First-principles data

| Crystal | Functional | Remark | Hirshfeld partial charge on Ir in the reaction product [e] |
|---|---|---|---|
| vapor-phase oxidative addition (OA) step IrH(CO)₃ + HI → IrH₂I(CO)₃ | ωB97X-D3(BJ) | the path may end in a higher isomer of the product | 0.03 |